Calculated properties

1. cubic Mn3Ga (space group Fm-3m): DFT (PBEsol) (remark: not the ground state) heat of formation -0.02 eV/atom
2. molybdenum vanadium nitride (MoVN2) (space group No. 123): PET-OMAD-S (machine-learned potential) heat of formation -0.69 eV/atom
3. molybdenum chromium nitride (Mo7CrN8) (space group No. 8): PET-OMat-S (machine-learned potential) heat of formation -0.49 eV/atom
4. ordered Sc0.5Ga0.5YN2 (space group No. 111): PET-OMat-S (machine-learned potential) heat of formation -1.20 eV/atom
5. Sm2Co3Zn9 intermetallic (space group No. 63): DFT (PBE) heat of formation -0.17 eV/atom
6. TaVO5 (space group Pm): DFT (PBE) heat of formation -2.47 eV/atom
7. PbSi5C5Sn (space group P3m1): PET-OMat-S (machine-learned potential) heat of formation 0.21 eV/atom
8. ordered In0.25Ga0.5Al0.25Sb (space group No. 6): PBE+D3 heat of formation -0.15 eV/atom
9. NbSiC2 (space group No. 186): rev-vdW-DF2 heat of formation 0.09 eV/atom
10. WTiS2Se2 (space group P-6m2): r2SCAN meta-GGA (remark: doubtful: it includes the strain energy of another functional's geometry) heat of formation -0.96 eV/atom
11. Ga2Se2Te (space group R3m): rev-vdW-DF2 heat of formation -0.33 eV/atom
12. iridium vanadium oxide (IrV3O8) (space group No. 12): vdW-DF-C09 (remark: doubtful: it includes the strain energy of another functional's geometry) heat of formation -2.38 eV/atom